Computed values

With r2SCAN+rVV10, we obtain for a sheet of HfTaS2Se2 in Cm (1 layer) (remark: doubtful) a work function φ of 4.97 eV.

With PBEsol, we obtain for a neutral Te vacancy (V<sub>Te</sub>) (site 4 of 6) in Cd<sub>4</sub>HgZnTe<sub>6</sub> in Cm (36-atom supercell, elemental reference states) a formation enthalpy of 1.89 eV.

With SG4, we obtain for a (11-20)-oriented ZrHgS<sub>2</sub> surface in R-3m (thickness t = 3.6 Å) a CBM depth below vacuum of 4.56 eV.

Calculations on Mn replacing Fe (Mn<sub>Fe</sub>) in FePS in P2<sub>1</sub>/c (1 out of 12) with PBEsol (remark: doubtful: the cell isn't fully relaxed) yield a total spin moment m<sub>s</sub> of the cell of 1 μ_B and a maximum site-projected spin moment of 0.663 μ_B.